[rev-vdW-DF2] OH-terminated α-cristobalite SiO2(101) with 4.9 single Si-OH groups per nm², band of the O-H stretch of OH bonded to Si (one mode per cell) at the reacting site after the step O-HfI3* + H → O-HfI2* + HI (earlier: HfI4 binds at O-H and loses I as HI), A_cell = 1.6 nm² (remark: the product may have lower forms): average length of the stretching bonds = 0.972 Å